Relaxed structures from a DFT study of an O vacancy near the interface of orthorhombic Hf0.5Zr0.5O2(100) on amorphous Al2O3

They can include metastable forms and reference structures, such as a clean host or a free molecule. Learned potentials proposed many of the starting structures, and made any amorphous part.

A reaction's end (Al54H2Hf25O180Zr25), relaxed in r2SCAN:
286
Lattice="11.3069 0 0 0.0483 11.343 0 0 0 24.4208" pbc="T T T"
O 6.211 1.568 0.115
O 7.123 3.966 0.078
O 4.508 10.722 0.089
O 1.386 3.402 0.184
O 8.663 6.137 0.229
O 3.641 8.153 0.152
O 7.376 8.687 0.208
O 10.087 10.128 0.202
O 4.667 4.431 0.253
O 8.943 2.154 0.453
O 1.891 10.985 0.51
O 11.149 6.468 0.555
Zr 6.41 11.097 1.025
Zr 4.144 6.361 1.105
Zr 1.936 1.671 1.178
Zr 8.861 4.245 1.213
Zr 11.14 8.371 1.254
Hf 9.902 0.599 1.52
Hf 5.556 3.024 1.497
Hf 1.087 5.065 1.47
Hf 3.298 9.71 1.515
Hf 7.542 7.183 1.578
O 3.814 1.794 1.808
O 8.212 10.9 1.916
O 10.666 4.01 2.067
O 1.59 8.582 2.078
O 5.937 6.117 2.259
O 9.46 7.919 2.406
O 0.437 1.119 2.491
O 5.117 10.203 2.496
O 7.336 3.39 2.583
O 2.817 5.617 2.561
O 6.094 1.192 2.707
O 3.903 7.981 2.749
O 1.651 3.376 2.786
O 8.379 5.655 2.832
O 10.633 10.233 2.759
O 0.402 6.381 3.116
O 7.126 8.522 3.142
O 2.673 10.932 3.13
O 9.41 1.73 3.182
O 4.89 3.899 3.238
Zr 8.853 9.665 3.723
Zr 4.376 0.645 3.774
Zr 11.158 2.884 3.808
Zr 2.145 7.421 3.83
Zr 6.6 5.112 3.931
Hf 7.593 1.831 4.109
Hf 9.906 6.372 4.108
Hf 5.367 8.648 4.141
Hf 0.831 10.9 4.108
Hf 3.091 4.079 4.156
O 3.178 2.013 4.637
O 10.009 4.331 4.642
O 0.962 8.866 4.62
O 7.719 11.107 4.597
O 5.471 6.611 4.711
O 0.174 1.283 5.135
O 9.236 8.109 5.094
O 4.706 10.395 5.141
O 6.959 3.521 5.215
O 2.434 5.825 5.156
O 5.807 1.312 5.367
O 1.32 3.565 5.404
O 8.125 5.839 5.401
O 3.595 8.11 5.374
O 10.372 10.389 5.355
O 8.88 2.025 5.8
O 4.37 4.285 5.833
O 11.14 6.566 5.811
O 6.634 8.857 5.831
O 2.089 11.073 5.852
Zr 1.952 1.814 6.438
Zr 8.782 4.095 6.446
Zr 11.045 8.664 6.412
Zr 6.518 10.933 6.448
Zr 4.265 6.362 6.455
Hf 10.016 0.619 6.736
Hf 7.8 7.45 6.744
Hf 3.296 9.676 6.741
Hf 5.532 2.872 6.796
Hf 0.997 5.174 6.755
O 6.129 6.285 7.245
O 1.585 8.481 7.213
O 3.769 1.718 7.34
O 10.63 3.991 7.275
O 8.37 10.813 7.268
O 2.767 5.689 7.742
O 0.474 1.149 7.755
O 7.299 3.435 7.769
O 9.582 7.969 7.761
O 5.087 10.215 7.823
O 6.157 1.175 8.002
O 1.684 3.422 8.048
O 8.487 5.703 7.994
O 3.962 7.957 8.001
O 10.757 10.239 7.973
O 9.424 1.769 8.448
O 4.926 4.098 8.432
O 0.408 6.29 8.466
O 7.218 8.531 8.482
O 2.72 10.572 8.51
Zr 6.652 5.215 9.029
Zr 2.15 7.472 9.017
Zr 8.974 9.725 9.048
Zr 4.183 0.592 9.093
Zr 11.158 2.875 9.057
Hf 7.612 1.846 9.39
Hf 3.149 4.149 9.371
Hf 9.923 6.386 9.372
Hf 5.421 8.676 9.416
Hf 0.925 10.959 9.395
O 5.429 6.636 9.842
O 10.033 4.356 9.927
O 0.958 8.838 9.901
O 7.791 11.13 9.921
O 3.675 2.292 10.187
O 6.954 3.593 10.311
O 2.451 5.842 10.283
O 0.038 1.28 10.438
O 9.311 8.127 10.41
O 1.366 3.554 10.648
O 8.075 5.89 10.56
O 4.763 10.42 10.595
O 10.367 10.438 10.592
O 5.9 1.299 10.684
O 3.569 8.188 10.693
O 6.715 8.907 11.091
O 8.811 2.027 11.153
O 4.406 4.451 11.223
O 11.154 6.619 11.189
Zr 1.975 1.639 11.349
O 2.083 10.879 11.321
Zr 8.632 4.141 11.65
Zr 4.164 6.417 11.647
Zr 11.105 8.78 11.626
Zr 6.651 10.939 11.688
Hf 5.309 2.796 11.939
Hf 0.907 5.115 11.908
Hf 7.896 7.44 11.948
Hf 10.092 0.657 12.123
Hf 3.47 9.692 12.154
O 5.969 6.755 12.443
O 10.524 4.115 12.532
O 3.548 1.942 12.735
O 8.498 10.658 12.672
O 2.471 6.007 12.787
O 1.556 8.567 12.801
O 0.446 1.603 12.932
O 6.986 3.586 12.872
O 8.449 5.751 13.098
O 9.662 8.111 13.067
O 11.121 10.357 13.103
O 6.491 1.158 13.181
O 5.338 10.232 13.426
O 3.927 7.892 13.5
O 9.365 2.008 13.768
Al 10.975 2.948 13.802
O 1.434 3.893 13.798
O 7.375 8.273 13.823
Al 2.134 7.248 14.026
Al 5.705 7.659 14.014
O 2.896 10.458 13.993
Al 7.653 2.466 14.095
Al 2.93 2.866 14.112
Al 8.661 9.519 14.054
Al 1.215 9.951 14.142
O 4.353 3.855 14.239
O 0.302 6.324 14.302
Al 7.641 5.563 14.635
Al 10.113 7.283 14.605
Al 6.261 0.2 14.693
O 5.921 6.019 14.911
Al 4.238 9.889 15.057
O 8.023 3.962 15.239
Al 0.999 4.922 15.284
Al 4.386 5.181 15.307
O 1.562 8.447 15.281
O 9.987 9.027 15.339
O 7.726 10.513 15.26
O 10.859 3.792 15.432
O 6.91 1.677 15.48
O 2.328 2.183 15.533
O 2.68 5.9 15.456
O 8.827 6.568 15.635
O 5.334 8.47 15.566
O 0.78 10.992 15.622
O 5.031 11.294 15.877
H 0.182 7.141 16.154
Al 9.359 3.801 16.334
Al 1.658 0.95 16.441
Al 10.94 9.994 16.47
O 3.286 9.794 16.626
H 10.964 7.228 16.668
Al 8.155 10.314 16.944
Al 6.204 8.123 17.047
Al 2.092 8.647 16.96
Al 7.269 1.958 17.119
O 4.328 5.04 17.116
O 9.042 2.28 17.18
O 1.043 5.108 17.253
O 7.947 8.587 17.349
O 9.781 10.922 17.406
O 6.73 6.409 17.524
Al 8.574 6.798 17.491
Al 4.337 10.964 17.51
O 9.348 5.031 17.608
Al 2.724 5.69 17.622
O 0.476 1.468 17.684
O 0.552 9.139 17.727
O 7.3 0.295 17.833
O 2.78 0.622 17.802
O 6.458 3.258 17.83
Al 5.883 4.852 17.947
O 5.444 9.399 17.962
Al 10.122 1.234 18.08
O 2.637 7.403 18.073
Al 10.94 5.415 18.281
O 10.349 7.069 18.497
O 4.997 0.189 19.105
Al 1.62 1.069 19.095
Al 11.164 8.462 19.22
Al 6.891 0.108 19.535
O 2.89 5.472 19.488
Al 5.061 9.306 19.645
O 10.158 2.063 19.712
O 1.621 2.859 19.717
O 5.771 4.912 19.715
O 0.522 11.013 19.699
O 10.729 4.739 19.909
O 8.034 6.684 19.889
Al 3.197 7.35 19.929
O 5.048 7.512 19.853
O 3.306 9.252 19.928
O 8.731 0.158 20.24
O 9.799 8.991 20.232
O 6.784 1.669 20.333
Al 2.968 3.907 20.307
O 4.36 2.821 20.362
Al 0.035 3.154 20.415
O 8.091 3.731 20.366
Al 9.009 5.176 20.424
Al 6.299 6.423 20.378
O 6.484 10.01 20.43
O 2.63 0.544 20.508
Al 4.32 1.051 20.484
Al 6.199 3.364 20.548
Al 8.564 1.976 20.648
O 0.998 8.476 20.62
Al 10.306 10.695 20.636
Al 1.961 10.206 20.733
Al 8.896 7.756 21.278
O 3.052 7.164 21.839
O 9.261 6.066 21.881
O 4.928 0.268 21.977
O 2.44 4.311 21.986
O 0.191 2.729 22.115
O 6.281 6.189 22.105
O 7.629 8.607 22.136
O 11.254 10.484 22.106
Al 6.269 10.293 22.166
O 6.222 3.458 22.339
Al 0.262 8.28 22.336
O 8.763 2.073 22.403
O 2.711 10.066 22.413
O 0.429 6.468 22.46
O 5.227 8.882 22.563
Al 2.069 5.933 22.696
O 9.859 8.242 22.844
Al 1.76 2.966 22.946
Al 3.538 8.558 22.87
Al 6.456 7.717 23.142
Al 3.585 0.101 23.162
O 2.723 1.597 23.385
O 7.457 10.851 23.375
Al 7.35 2.463 23.48
Al 10.197 2.463 23.452
Al 6 4.918 23.451
Al 10.14 5.99 23.468
Al 8.654 9.461 23.603
O 10.077 4.21 23.824
Al 0.438 10.675 23.808
O 0.887 8.857 23.874
O 11.167 1.088 24.231
O 2.405 5.838 24.408
O 5.915 6.613 24.379

A reaction's end (Al54H2Hf25O180Zr25), relaxed in r2SCAN:
286
Lattice="11.3069 0 0 0.0483 11.343 0 0 0 24.4208" pbc="T T T"
O 7.141 3.973 0.036
O 6.217 1.615 0.072
O 3.661 8.194 0.129
O 7.576 8.694 0.118
O 4.529 10.787 0.115
O 1.418 3.416 0.165
O 4.727 4.495 0.205
O 8.651 6.119 0.162
O 10.111 10.093 0.4
O 9 2.178 0.491
O 11.159 6.462 0.518
O 1.846 11.006 0.544
Zr 6.451 11.125 0.948
Zr 4.171 6.394 1.056
Zr 1.935 1.661 1.154
Zr 8.889 4.257 1.15
Zr 11.122 8.324 1.267
Hf 1.1 5.076 1.416
Hf 5.563 3.058 1.451
Hf 7.573 7.218 1.51
Hf 3.279 9.745 1.473
Hf 9.895 0.624 1.56
O 3.813 1.833 1.806
O 8.191 10.951 1.977
O 10.676 4.045 2.071
O 1.576 8.618 2.087
O 5.951 6.164 2.222
O 9.453 7.927 2.43
O 0.432 1.143 2.51
O 2.813 5.649 2.53
O 5.112 10.225 2.486
O 7.327 3.42 2.557
O 6.089 1.227 2.692
O 3.889 8.005 2.737
O 1.651 3.401 2.784
O 8.389 5.674 2.795
O 10.592 10.274 2.868
O 0.385 6.429 3.092
O 7.107 8.54 3.11
O 2.666 10.952 3.133
O 9.406 1.773 3.22
O 4.89 3.944 3.215
Zr 4.37 0.655 3.726
Zr 8.814 9.67 3.719
Zr 11.163 2.901 3.789
Zr 2.134 7.441 3.796
Zr 6.604 5.138 3.87
Hf 7.571 1.854 4.077
Hf 3.088 4.093 4.117
Hf 9.894 6.379 4.079
Hf 5.341 8.669 4.093
Hf 0.821 10.905 4.104
O 3.18 2.028 4.628
O 7.716 11.126 4.627
O 10.011 4.345 4.663
O 5.447 6.621 4.697
O 0.951 8.868 4.653
O 0.15 1.285 5.139
O 2.418 5.829 5.133
O 9.22 8.102 5.096
O 4.691 10.403 5.133
O 6.944 3.539 5.192
O 5.807 1.316 5.369
O 1.316 3.558 5.409
O 8.101 5.841 5.383
O 3.562 8.137 5.382
O 10.362 10.38 5.431
O 8.844 2.028 5.834
O 4.351 4.295 5.846
O 11.135 6.57 5.813
O 6.63 8.861 5.809
O 2.087 11.088 5.844
Zr 1.954 1.794 6.415
Zr 8.749 4.093 6.422
Zr 4.229 6.373 6.414
Zr 11.007 8.64 6.406
Zr 6.506 10.916 6.397
Hf 9.983 0.621 6.728
Hf 0.967 5.149 6.73
Hf 7.765 7.428 6.717
Hf 3.263 9.704 6.747
Hf 5.499 2.881 6.754
O 3.791 1.714 7.297
O 10.586 3.983 7.306
O 6.085 6.254 7.252
O 1.54 8.584 7.294
O 8.317 10.826 7.309
O 0.455 1.114 7.747
O 2.735 5.661 7.721
O 7.263 3.415 7.779
O 9.521 7.954 7.764
O 5.051 10.205 7.809
O 6.148 1.159 8.041
O 8.455 5.672 7.993
O 3.901 7.959 7.999
O 10.648 10.205 8.029
O 1.615 3.391 8.061
O 9.396 1.767 8.495
O 4.895 3.974 8.502
O 0.372 6.289 8.452
O 7.155 8.51 8.458
O 2.682 10.808 8.503
Zr 6.62 5.168 9.026
Zr 2.115 7.39 9.012
Zr 4.387 0.587 9.059
Zr 11.108 2.866 9.064
Zr 8.835 9.726 9.084
Hf 0.818 10.825 9.3
Hf 7.6 1.861 9.431
Hf 3.095 4.006 9.378
Hf 9.879 6.401 9.353
Hf 5.372 8.59 9.407
O 5.353 6.543 9.826
O 3.175 1.966 9.935
O 0.91 8.81 9.909
O 10.068 4.371 10.016
O 7.687 11.181 9.97
O 0.176 1.192 10.316
O 2.426 5.73 10.252
O 7.005 3.593 10.378
O 9.282 8.12 10.405
O 8.054 5.894 10.544
O 4.714 10.338 10.518
O 10.282 10.45 10.625
O 5.722 1.36 10.73
O 1.297 3.477 10.735
O 3.493 8.072 10.659
O 6.758 8.908 11.006
O 8.877 2.03 11.183
O 4.348 4.233 11.244
O 11.11 6.609 11.173
O 2.071 10.906 11.187
Zr 1.864 1.551 11.546
Zr 4.073 6.282 11.639
Zr 11.036 8.767 11.644
Zr 8.621 4.169 11.667
Zr 6.491 10.876 11.713
Hf 0.774 5.057 11.89
Hf 7.847 7.434 11.95
Hf 3.339 9.542 12.121
Hf 10.003 0.621 12.181
Hf 5.325 2.746 12.244
O 5.883 6.846 12.335
O 10.458 4.127 12.701
O 8.425 10.7 12.687
O 3.423 1.95 12.754
O 2.329 5.882 12.763
O 1.449 8.504 12.816
O 0.377 1.65 12.944
O 7.091 3.407 13.013
O 8.292 5.717 13.091
O 9.623 8.072 13.074
O 11.095 10.364 13.109
O 6.098 0.934 13.231
O 5.132 9.825 13.19
O 3.777 7.694 13.389
O 7.325 8.319 13.805
O 9.428 1.982 13.95
Al 5.575 7.83 13.876
O 2.78 10.435 13.905
Al 10.979 2.978 13.997
O 1.385 3.822 14.029
Al 2.087 7.151 14.05
Al 8.643 9.534 14.065
Al 2.878 2.794 14.236
O 4.391 3.73 14.181
Al 1.118 9.873 14.252
Al 7.925 2.746 14.401
O 0.275 6.369 14.48
Al 7.61 5.71 14.711
Al 10.107 7.332 14.678
O 5.872 6.086 14.771
Al 6.388 0.377 14.861
Al 4.147 10.012 14.999
Al 4.448 5.14 15.19
O 7.787 10.624 15.239
O 1.623 8.377 15.321
O 10.004 9.04 15.296
Al 0.957 4.99 15.448
O 2.747 5.812 15.385
O 2.355 1.803 15.476
O 6.97 1.859 15.535
O 8.086 4.163 15.463
O 5.123 8.53 15.47
O 10.805 3.904 15.636
O 8.802 6.638 15.642
O 0.668 10.798 15.753
O 5.064 11.327 15.823
Al 1.691 0.671 16.538
O 3.141 10.059 16.529
Al 9.39 4.074 16.697
Al 10.901 9.721 16.701
O 4.45 4.86 16.943
Al 8.153 10.35 16.94
Al 5.95 8.162 16.985
Al 2.25 8.641 16.964
Al 7.347 2.046 17.22
O 7.634 8.717 17.228
O 9.102 2.39 17.305
O 1.181 5.303 17.293
O 6.597 6.492 17.412
Al 2.962 5.695 17.461
Al 8.464 7.037 17.498
H 9.875 7.948 17.51
O 9.78 10.856 17.471
Al 4.351 11.039 17.519
O 7.309 0.354 17.772
O 0.516 1.309 17.755
O 3.209 7.41 17.762
O 2.846 0.671 17.923
Al 5.918 4.899 17.929
O 0.745 9.016 17.898
O 5.224 9.449 17.921
O 6.49 3.281 17.969
O 9.147 5.297 17.964
Al 10.147 1.19 18.136
Al 0.459 5.78 18.849
H 10.586 6.906 19.003
O 5.099 0.284 19.053
Al 1.681 1.075 19.2
O 3.174 5.32 19.277
Al 6.948 0.13 19.496
Al 0.231 8.305 19.501
O 1.443 6.999 19.619
Al 5.034 9.303 19.632
O 5.891 5.008 19.694
O 8.046 6.886 19.709
O 10.229 2.035 19.752
O 1.706 2.83 19.753
Al 3.226 7.258 19.816
O 10.92 4.649 19.856
Al 9.127 5.207 19.929
O 5.083 7.543 19.868
O 3.273 9.22 19.91
O 0.597 11.151 20.023
O 8.76 0.147 20.104
Al 3.09 3.869 20.243
O 9.949 8.902 20.152
O 6.851 1.677 20.349
O 4.5 2.853 20.316
O 8.199 3.743 20.255
Al 6.397 6.517 20.347
Al 0.108 3.102 20.442
Al 6.332 3.424 20.426
O 6.483 10.021 20.358
Al 4.485 1.104 20.473
O 2.804 0.574 20.57
Al 8.632 1.994 20.627
Al 10.277 10.616 20.676
Al 2.117 10.265 20.819
Al 8.971 7.73 21.143
O 0.932 8.925 21.088
O 9.377 6.024 21.561
O 3.172 7.149 21.844
O 2.542 4.292 21.932
O 5.075 0.316 21.98
O 7.816 8.752 22.049
O 0.252 2.7 22.145
O 6.504 6.295 22.082
Al 6.406 10.311 22.113
O 6.279 3.562 22.25
O 8.767 2.094 22.396
O 10.353 10.576 22.431
O 0.527 6.361 22.455
Al 0.323 8.113 22.5
O 2.854 10.111 22.472
Al 2.191 5.905 22.648
O 5.37 8.921 22.576
Al 3.674 8.564 22.825
Al 1.83 2.979 22.926
O 9.915 7.994 22.94
Al 3.713 0.165 23.126
Al 6.659 7.802 23.126
Al 10.092 6.005 23.3
O 2.788 1.616 23.41
Al 7.303 2.515 23.369
Al 10.208 2.466 23.438
Al 6.095 5.008 23.393
Al 8.9 9.602 23.431
O 7.49 10.897 23.411
O 10.073 4.228 23.774
O 0.863 8.954 23.9
Al 0.29 10.693 23.855
O 11.174 1.107 24.262
O 5.952 6.703 24.331
O 2.449 5.842 24.382

A reaction's end (Al54H2Hf25O180Zr25), relaxed in r2SCAN:
286
Lattice="11.3069 0 0 0.0483 11.343 0 0 0 24.4208" pbc="T T T"
O 6.211 1.569 0.115
O 7.122 3.967 0.078
O 3.64 8.154 0.15
O 4.506 10.722 0.086
O 1.385 3.402 0.184
O 8.66 6.14 0.229
O 7.371 8.691 0.209
O 10.083 10.126 0.209
O 4.666 4.432 0.252
O 8.943 2.157 0.453
O 1.891 10.987 0.508
O 11.149 6.468 0.556
Zr 6.408 11.097 1.024
Zr 4.142 6.361 1.103
Zr 1.936 1.671 1.178
Zr 8.861 4.249 1.211
Zr 11.138 8.37 1.256
Hf 9.899 0.601 1.522
Hf 5.556 3.024 1.497
Hf 1.086 5.065 1.468
Hf 3.296 9.711 1.513
Hf 7.539 7.185 1.578
O 3.813 1.796 1.807
O 8.209 10.903 1.917
O 10.665 4.012 2.067
O 1.589 8.585 2.079
O 5.935 6.118 2.259
O 9.457 7.92 2.407
O 0.436 1.12 2.49
O 5.115 10.204 2.495
O 7.335 3.391 2.582
O 2.815 5.619 2.559
O 6.092 1.193 2.708
O 3.902 7.981 2.748
O 1.65 3.377 2.786
O 8.377 5.656 2.832
O 10.631 10.235 2.761
O 0.401 6.384 3.115
O 7.125 8.524 3.142
O 2.672 10.934 3.129
O 9.409 1.732 3.182
O 4.889 3.901 3.237
Zr 8.852 9.666 3.724
Zr 4.375 0.645 3.773
Zr 11.157 2.885 3.808
Zr 2.143 7.422 3.83
Zr 6.6 5.112 3.931
Hf 7.592 1.833 4.109
Hf 9.905 6.373 4.108
Hf 5.365 8.649 4.141
Hf 0.83 10.901 4.107
Hf 3.09 4.079 4.155
O 3.178 2.014 4.636
O 10.009 4.332 4.642
O 0.961 8.867 4.621
O 7.718 11.109 4.598
O 5.47 6.612 4.711
O 0.173 1.283 5.134
O 9.235 8.11 5.095
O 4.705 10.396 5.14
O 6.957 3.522 5.215
O 2.433 5.826 5.155
O 5.806 1.313 5.367
O 1.319 3.566 5.404
O 8.124 5.84 5.401
O 3.594 8.11 5.374
O 10.371 10.389 5.356
O 8.88 2.026 5.8
O 4.37 4.286 5.833
O 11.139 6.568 5.811
O 6.633 8.858 5.831
O 2.089 11.075 5.851
Zr 1.951 1.815 6.438
Zr 8.781 4.095 6.446
Zr 11.044 8.665 6.412
Zr 6.517 10.933 6.448
Zr 4.265 6.363 6.454
Hf 10.015 0.62 6.736
Hf 7.8 7.451 6.744
Hf 3.294 9.677 6.741
Hf 5.53 2.873 6.796
Hf 0.996 5.174 6.754
O 6.129 6.286 7.244
O 1.584 8.482 7.213
O 3.768 1.718 7.339
O 10.629 3.993 7.276
O 8.369 10.816 7.269
O 2.766 5.689 7.742
O 0.474 1.149 7.754
O 7.297 3.435 7.769
O 9.581 7.969 7.761
O 5.085 10.216 7.822
O 6.154 1.175 8.003
O 1.683 3.422 8.048
O 8.486 5.703 7.994
O 3.961 7.958 8.001
O 10.756 10.239 7.974
O 9.424 1.77 8.448
O 4.925 4.099 8.431
O 0.407 6.292 8.466
O 7.217 8.533 8.482
O 2.719 10.575 8.509
Zr 6.651 5.215 9.029
Zr 2.15 7.472 9.017
Zr 8.973 9.726 9.048
Zr 4.185 0.594 9.094
Zr 11.157 2.876 9.056
Hf 7.611 1.847 9.39
Hf 3.148 4.149 9.371
Hf 9.923 6.386 9.372
Hf 5.42 8.677 9.416
Hf 0.925 10.96 9.394
O 5.429 6.636 9.843
O 10.034 4.357 9.928
O 0.958 8.839 9.901
O 7.791 11.13 9.921
O 3.676 2.293 10.188
O 6.955 3.594 10.311
O 2.451 5.843 10.283
O 0.037 1.281 10.438
O 9.312 8.127 10.41
O 1.367 3.554 10.649
O 8.075 5.89 10.561
O 4.763 10.421 10.594
O 10.367 10.438 10.592
O 5.9 1.3 10.685
O 3.569 8.189 10.694
O 6.716 8.907 11.09
O 8.811 2.027 11.153
O 4.407 4.451 11.222
O 11.155 6.619 11.189
Zr 1.975 1.639 11.348
O 2.082 10.878 11.321
Zr 8.632 4.141 11.649
Zr 4.164 6.417 11.647
Zr 11.106 8.781 11.626
Zr 6.651 10.938 11.688
Hf 5.307 2.796 11.94
Hf 0.907 5.115 11.908
Hf 7.896 7.44 11.948
Hf 10.092 0.658 12.122
Hf 3.469 9.693 12.155
O 5.969 6.756 12.443
O 10.524 4.115 12.533
O 3.547 1.941 12.735
O 8.498 10.657 12.672
O 2.472 6.007 12.788
O 1.556 8.566 12.801
O 0.446 1.603 12.931
O 6.987 3.585 12.872
O 8.449 5.751 13.098
O 9.663 8.111 13.066
O 11.12 10.357 13.104
O 6.49 1.157 13.182
O 5.338 10.229 13.425
O 3.926 7.892 13.503
O 9.365 2.008 13.768
Al 10.976 2.948 13.801
O 1.434 3.892 13.798
O 7.377 8.272 13.823
Al 2.134 7.249 14.026
Al 5.706 7.66 14.013
O 2.896 10.458 13.993
Al 7.653 2.466 14.095
Al 2.93 2.865 14.113
Al 8.663 9.519 14.054
Al 1.215 9.951 14.143
O 4.354 3.853 14.238
O 0.303 6.324 14.303
Al 7.642 5.563 14.635
Al 10.113 7.282 14.604
Al 6.263 0.2 14.695
O 5.922 6.018 14.91
Al 4.239 9.887 15.056
O 8.023 3.962 15.241
Al 0.999 4.921 15.284
Al 4.389 5.179 15.306
O 1.562 8.447 15.282
O 9.988 9.026 15.339
O 7.727 10.512 15.261
O 10.859 3.792 15.432
O 6.911 1.677 15.48
O 2.325 2.182 15.533
O 2.682 5.898 15.46
O 8.829 6.567 15.636
O 5.337 8.469 15.565
O 0.78 10.991 15.623
O 5.031 11.293 15.876
H 0.185 7.141 16.155
Al 9.359 3.801 16.335
Al 1.659 0.949 16.442
Al 10.941 9.992 16.472
O 3.29 9.79 16.627
H 10.968 7.226 16.67
Al 8.157 10.312 16.945
Al 6.207 8.12 17.046
Al 2.094 8.646 16.961
Al 7.271 1.957 17.119
O 4.331 5.037 17.115
O 9.044 2.28 17.18
O 1.044 5.105 17.252
O 7.951 8.585 17.35
O 9.783 10.92 17.408
O 6.732 6.407 17.523
Al 8.577 6.797 17.492
Al 4.34 10.962 17.509
O 9.349 5.03 17.609
Al 2.726 5.688 17.616
O 0.477 1.464 17.687
O 0.555 9.139 17.731
O 7.303 0.294 17.832
O 2.78 0.619 17.802
O 6.46 3.256 17.832
Al 5.885 4.85 17.947
O 5.451 9.399 17.96
Al 10.122 1.233 18.081
O 2.638 7.401 18.071
Al 10.942 5.413 18.281
O 10.352 7.067 18.499
O 5.001 0.189 19.102
Al 1.622 1.068 19.097
Al 11.167 8.46 19.223
Al 6.893 0.107 19.534
O 2.893 5.47 19.485
Al 5.068 9.302 19.642
O 10.159 2.062 19.713
O 1.623 2.856 19.719
O 5.773 4.911 19.714
O 0.525 11.014 19.713
O 5.054 7.509 19.849
O 10.732 4.736 19.908
O 8.036 6.681 19.887
Al 3.204 7.344 19.925
O 3.313 9.246 19.921
O 8.731 0.157 20.237
O 9.8 8.984 20.238
O 6.782 1.667 20.335
Al 2.969 3.906 20.307
O 4.362 2.821 20.362
Al 0.036 3.151 20.416
O 8.091 3.728 20.363
Al 9.01 5.172 20.421
Al 6.302 6.42 20.378
O 6.487 10.01 20.431
O 2.638 0.54 20.503
Al 4.326 1.051 20.482
Al 6.2 3.363 20.547
Al 8.565 1.974 20.649
O 1.001 8.483 20.622
Al 10.303 10.691 20.639
Al 1.974 10.2 20.721
Al 8.895 7.75 21.281
O 3.056 7.163 21.835
O 9.261 6.06 21.879
O 4.928 0.267 21.977
O 2.438 4.313 21.985
O 0.191 2.729 22.116
O 6.282 6.189 22.105
O 7.631 8.606 22.137
O 11.223 10.47 22.12
Al 6.269 10.294 22.166
O 6.223 3.459 22.338
Al 0.256 8.292 22.338
O 8.764 2.074 22.403
O 2.708 10.065 22.408
O 0.429 6.477 22.457
O 5.227 8.882 22.56
Al 2.067 5.937 22.692
Al 1.761 2.969 22.946
O 9.855 8.225 22.86
Al 3.537 8.558 22.867
Al 6.455 7.718 23.142
Al 3.582 0.101 23.159
O 2.722 1.598 23.382
O 7.457 10.851 23.374
Al 7.35 2.465 23.481
Al 10.196 2.467 23.453
Al 6 4.919 23.45
Al 10.139 6 23.466
Al 8.654 9.46 23.606
O 10.078 4.215 23.824
Al 0.431 10.675 23.812
O 0.886 8.86 23.878
O 11.164 1.088 24.232
O 2.403 5.838 24.405
O 5.913 6.614 24.378
